formula  symmetry  case  theory  average DOS within approximately ±0.4 eV of the Fermi level [states/eV per atom]
AgC2KMo2  P-6m2  -  DFT-LDA  0.693
As2CdSn  R-3m  aluminum atom occupying a tin lattice site, sublattice concentration 1/7  optB88-vdW  0.514